First-principles data

Within RPBE on r2SCAN geometries, vacancy-mediated migration of Au in Ni2Al3 (No. 164) (substitutional on the Ni site, paired with a Ni vacancy, chemical potentials limited by the elemental phases or spontaneous vacancy formation, competing compounds neglected) (remark: the same calculation in r2SCAN missed its lab check; the whole cell distorts, so it may depend on the cell's size; an upper bound; diffusion in real samples may be far faster) is found to have a Q with thermal equilibrium vacancies (Ni-rich limit) of 4.34 eV and a Q with thermal equilibrium vacancies (Al-rich limit) of 2.85 eV. Within PBEsol on r2SCAN geometries, vacancy-mediated migration of Rh in Ru (No. 194) (replacing ruthenium, with a ruthenium-site vacancy as its partner) (remark: the same calculation in r2SCAN missed its lab check on differences between solutes) is found to have an activation energy of diffusion with equilibrium vacancies of 5.34 eV and an activation energy of diffusion at a fixed vacancy concentration of 2.30 eV. Co migration by the vacancy mechanism in MoSi2 (I4/mmm) (on Mo's site, paired with a vacancy of Mo, rich limits set by the pure elements or spontaneous vacancies, ignoring other compounds) was studied in optB86b-vdW on r2SCAN geometries (remark: the same calculation in r2SCAN missed its lab check; may not be converged with the cell's size; an upper bound; a lower path may be missing; diffusion in real samples may be far faster), where its Q with thermal equilibrium vacancies (Mo-rich limit) equals 9.20 eV and its Q with thermal equilibrium vacancies (Si-rich limit) equals 7.83 eV. Mg migration by the vacancy mechanism in MoN (Pnma) (on Mo's site, paired with a vacancy of Mo, axes b < c < a, rich limits set by the pure elements or spontaneous vacancies, ignoring other compounds) was studied in optB86b-vdW on r2SCAN geometries (remark: the same calculation in r2SCAN missed its lab check; the perfect host can distort, which makes this less sure; a structure wasn't relaxed in its final electronic state; diffusion in real samples may be far faster), where its Q with thermal equilibrium vacancies (Mo-rich limit) equals 3.86 eV and its Q with thermal equilibrium vacancies (N-rich limit) equals 2.79 eV. Vacancy-mediated migration of Os in MoC (No. 187) (substitutional on the Mo site, paired with a Mo vacancy, chemical potentials limited by the elemental phases or spontaneous vacancy formation, competing compounds neglected) was studied in DFT-r2SCAN (remark: this method missed its lab check; diffusion in real samples may be far faster), where its Q with thermal equilibrium vacancies (Mo-rich limit) equals 9.09 eV and its Q with thermal equilibrium vacancies (C-rich limit) equals 8.66 eV. Within DFT-r2SCAN, vacancy-mediated migration of Sc in RuSi (No. 221) (substitutional on the Ru site, paired with a Ru vacancy, chemical potentials limited by the elemental phases or spontaneous vacancy formation, competing compounds neglected) (remark: this method missed its lab check; may not be converged with the cell's size; an upper bound; diffusion in real samples may be far faster) is found to have a Q with thermal equilibrium vacancies (Ru-rich limit) of 4.06 eV and a Q with thermal equilibrium vacancies (Si-rich limit) of 3.79 eV. Vacancy-mediated migration of Re in Pd2Si (No. 189) (substitutional on the Pd site, paired with a Pd vacancy, chemical potentials limited by the elemental phases or spontaneous vacancy formation, competing compounds neglected) was studied in PBEsol on r2SCAN geometries (remark: the same calculation in r2SCAN missed its lab check; diffusion in real samples may be far faster), where its Q with thermal equilibrium vacancies (Pd-rich limit) equals 3.05 eV and its Q with thermal equilibrium vacancies (Si-rich limit) equals 1.90 eV. Within PBEsol on r2SCAN geometries, Au migration by the vacancy mechanism in Ru2Al3 (I4/mmm) (on Ru's site, paired with a vacancy of Ru, rich limits set by the pure elements or spontaneous vacancies, ignoring other compounds) (remark: the same calculation in r2SCAN missed its lab check; an upper bound; diffusion in real samples may be far faster) is found to have a Q with thermal equilibrium vacancies (Ru-rich limit) of 5.57 eV and a Q with thermal equilibrium vacancies (Al-rich limit) of 3.89 eV. Within RPBE on r2SCAN geometries, vacancy-mediated migration of Mn in Hf (No. 194) (replacing hafnium, with a hafnium-site vacancy as its partner) (remark: the same calculation in r2SCAN missed its lab check on differences between solutes) is found to have an activation energy of diffusion with equilibrium vacancies of 3.11 eV and an activation energy of diffusion at a fixed vacancy concentration of 0.86 eV. Vacancy-mediated migration of Ti in AuAl2 (No. 225) (substitutional on the Al site, paired with an Al vacancy, chemical potentials limited by the elemental phases or spontaneous vacancy formation, competing compounds neglected) was studied in optB86b-vdW on r2SCAN geometries (remark: the same calculation in r2SCAN missed its lab check; diffusion in real samples may be far faster), where its Q with thermal equilibrium vacancies (Au-rich limit) equals 2.04 eV and its Q with thermal equilibrium vacancies (Al-rich limit) equals 2.70 eV. Within RPBE on r2SCAN geometries, Rh migration by the vacancy mechanism in Ti2AlN (P63/mmc) (on Al's site, paired with a vacancy of Al) (remark: the same calculation in r2SCAN missed its lab check; diffusion in real samples may be far faster) is found to have an Ea for diffusion, equilibrium cv, vs. bulk Al of 3.76 eV. Within optB86b-vdW on r2SCAN geometries, K migration by the vacancy mechanism in RuAl (Pm-3m) (on Ru's site, paired with a vacancy of Ru, rich limits set by the pure elements or spontaneous vacancies, ignoring other compounds) (remark: the same calculation in r2SCAN missed its lab check; may not be converged with the cell's size; an upper bound; diffusion in real samples may be far faster) is found to have a Q with thermal equilibrium vacancies (Ru-rich limit) of 3.45 eV and a Q with thermal equilibrium vacancies (Al-rich limit) of 2.19 eV.